Simulation summary

MgLuPd4In2 [R-3m], +1.5% uniaxial strain along [0001] by r2SCAN → density of states within about 0.2 eV of the Fermi energy 0.356 states/eV per atom, strain energy per atom 1.778 meV per atom, uniaxial stress σ (positive in tension) 2.060 GPa
Ti2CrCN2 [Fmm2], at 8 GPa by r2SCAN → cell parameter a 4.197 Å, unit-cell edge length b 4.198 Å, c-axis lattice parameter 12.54 Å, ρ 5.645 g/cc, mean nearest-neighbour (NN) spacing 2.062 Å
Pt3In2 [P63/mmc] by SevenNet-l3i5 (machine-learned potential) → mean atomic volume 19.4 Å3/atom
Mn-Pt-Ni compound MnPt3Ni4 [P4/mmm], +1% biaxial strain in the (001) plane by LDA (remark: not the ground state; doubtful) → MCA energy (positive for easy-axis anisotropy) 0.171 meV per atom, magnetocrystalline anisotropy energy density (positive for an easy axis) 2.257 MJ/m³, orbital moment m_orb of the most strongly magnetic element 0.009 Bohr magnetons, strain energy per atom 5.561 meV per atom, mean in-plane stress (negative in compression) 1.102 GPa
barium lutetium silver sulfide BaLuAgS3 [Cmcm], +0.5% biaxial strain in the (001) plane by r2SCAN → largest Ag–ligand distance in the first coordination shell 2.529 Å, εzz (z normal to the (001) plane) -0.296 %
HgZn4S2Te3 [R3m], +1% biaxial strain in the (0001) plane by BEEF-vdW → mean atomic volume 28.0 Å3/atom
Lu4CO3 [Cmmm], -1.5% biaxial strain in the (001) plane by r2SCAN → mean atomic volume 13.1 Å3/atom
magnesium beryllium zinc sulfide MgBeZn4S6 [Cm], +2% uniaxial strain along [100], other dimensions held by evGW0@r2SCAN → computed minimum direct band gap 4.326 eV
D1a WNi4 by HSE06 → elastic modulus C33 346.3 GPa, elastic modulus C44 148.3 GPa, Hill-averaged Poisson ratio 0.324, longitudinal sound speed in the polycrystalline material 5.662 km/s, vt (polycrystal) 2.892 km/s, ΘD (elastic) 429.9 K
4H-SnS2 [P63mc], at 4 GPa by r2SCAN+rVV10 → mean atomic volume 21.0 Å3/atom
bismuth tantalum oxide Bi2Ta2O7 [Fd-3m], on the lattice of Bi2Ir2O7 by r2SCAN → mean nearest-neighbour (NN) spacing 2.080 Å, ⟨d⟩ from the Ta site to its 6 NNs 2.019 Å
Mo-Co-Ti compound MoCo2Ti [I4/mmm] by PET-OMat-S (machine-learned potential) → mean atomic volume 13.0 Å3/atom
Pt-Ni-Cu compound Pt3Ni4Cu [I4/mmm] by PET-OMat-S (machine-learned potential) → elastic modulus C44 109.7 GPa, Hill-averaged Poisson ratio 0.325, longitudinal sound speed in the polycrystalline material 4.641 km/s, vt (polycrystal) 2.362 km/s, ΘD (elastic) 336.4 K
iron indium tantalum oxide Fe2InTaO6 [R3] by LDA → density of states within about 0.2 eV of the Fermi energy 1.338 states/eV per atom, spin polarisation near the Fermi level 1.65 %, largest single-site spin moment (m_max) 3.400 Bohr magnetons
barium titanium tin sulfide Ba2TiSnS6 [P4mm], -0.8% biaxial strain in the (001) plane by r2SCAN → εzz (z normal to the (001) plane) 1.590 %
ZrMoCN [R3m], at 6 GPa by PBEsol → computed VBM–CBM gap 0.00 eV